DFT results

At the PBE+D3(BJ) level, a 2D sheet of ZrHf3SSe7 (Cm, no. 8) (2 layers) shows a cleavage energy of 0.48 J/m².
According to DFT-PBEsol, phosphorus-site selenium (Se_P) (next to 3 Al and 1 Ga) in AlGa2P3 (P6_3mc, no. 186) (1 in 18) has a lattice constant a of 3.855 Å, a lattice constant c of 19.02 Å, a mean distance from the doped site to its 4 nearest neighbours of 2.517 Å and a change in volume per atom of 0.924 %.
At the DFT-PBE level, In4PSbAs2 (Pmm2, no. 25) shows a formation energy of -0.20 eV per atom.
According to DFT-PBEsol, a neutral native titanium interstitial (Ti_i) in ordered Zr0.25Ti0.75O2 (Pm, no. 6) (24-atom cell) has a net spin moment of the cell of 2 μB and a largest spin moment on one atom of 0.637 μB.
According to PET-OMat-S+D3(BJ) (machine-learned potential), molybdenum-site aluminum (Al_Mo) in ordered W0.5Mo0.5Se2 (P-6m2, no. 187) (1 in 4) has a substitution energy of 2.35 eV.
According to PET-OMat-S+D3(BJ) (machine-learned potential), InScSe3 (P3m1, no. 156) has a shear modulus (Hill average) of 16.79 GPa, a Young's modulus (Hill average) of 43.81 GPa, an elastic constant C11 of 75.53 GPa, an elastic constant C12 of 29.60 GPa, an elastic constant C13 of 19.46 GPa and an elastic constant C33 of 55.25 GPa.
According to DFT (r2SCAN), RuNb3N4 (P3m1, no. 156) (under -0.75% of biaxial strain in the (0001) plane) has a density of states within about 0.4 eV of the Fermi level of 0.442 states/eV per atom.
According to DFT-PBEsol, B2 AgMg (Pm-3m, no. 221) has a density of states within about 0.4 eV of the Fermi level of 0.281 states/eV per atom, a shear modulus (Hill average) of 31.63 GPa, a Young's modulus (Hill average) of 82.96 GPa, an elastic constant C11 of 90.79 GPa, an elastic constant C12 of 64.54 GPa and an elastic constant C44 of 56.20 GPa. Experiment gives AgMg (Pm-3m) a C11 of 85 GPa, a C12 of 57.65 GPa (beta', single crystal, 200 K) and a C44 of 49.4 GPa (beta', single crystal, 200 K).
At the hybrid DFT (HSE06) level, the (11-20) surface of MgZnO2 (P3m1) (6.5 Å film) shows an ionization energy of 6.95 eV.
According to DFT (r2SCAN), the ordered In0.5Al0.5N(11-20) surface (P3m1, no. 156) (8.3 Å film) has a mean distance to the nearest neighbour of 1.943 Å, a distance between the film's outermost nuclei of 7.300 Å and a shortest distance between two atoms of 1.765 Å.
According to PBE+D3(BJ), a 2D sheet of Bi4AsTe4Cl (C2/m, no. 12) (1 layer) has an electron affinity of 4.59 eV.
At the rev-vdW-DF2 level, a 2D sheet of 3R-tantalum disulfide (1 layer) shows a density of states within about 0.2 eV of the Fermi level of 0.791 states/eV per atom.
At the hybrid DFT (HSE06) level, In4Ga6ScAlN12 (Cm) (remark: doubtful: it includes the strain energy of another functional's geometry) shows an energy of mixing from In2Ga3AlN6 and In2Ga3ScN6 in the Pm structure of 0.946 meV/atom.
According to PBE+D3, the (110) surface of LiZn (Pm-3m) (4.3 Å film) has a work function of 2.98 eV.
According to DFT-PBE, HfSiO4 (hafnium silicate) (I-4m2, no. 119) (remark: doubtful) has a hole mass (harmonic mean over directions) of 4.975 m_e.
According to DFT-PBEsol, the (101) surface of Hf2N2O (I4/mmm) (3.7 Å film) has a calculated smallest direct gap of 3.394 eV.
At the PET-OMat-S (machine-learned potential) level, the In5P2AsSb2(010) surface (Cm, no. 8) (6.5 Å film) shows a surface energy of 0.44 J/m².
At the PET-OMAD-S (machine-learned potential) level, the B2 AuY(110) surface (Pm-3m, no. 221) (10.2 Å film) shows a surface energy of 0.93 J/m².
According to revPBE+D3(BJ), the (010) surface of GaAlP2 (Pmc21) (13.3 Å film) has an ionization energy of 5.40 eV.
At the MACE-MPA-0 (machine-learned potential) level, the antifluorite magnesium germanide(111) surface (7.3 Å film) shows a surface energy of 0.67 J/m².
At the PBE0 level, wolframite-type indium tantalate shows a calculated widest gap near the Fermi level of 6.046 eV and a calculated gap between filled and empty levels of 6.046 eV.
According to DFT-PBE, AlZrN2 (P-3m1, no. 164) has a calculated band gap of 0.00 eV.
According to MEAM (force field), Ni3CoFe3 (Imm2, no. 44) has a volume of 11.4 Å³ per atom.
According to DFT-PBE, the Ni2Fe3(110) surface (I4/mmm, no. 139) (3.5 Å film) has a work function of 4.50 eV.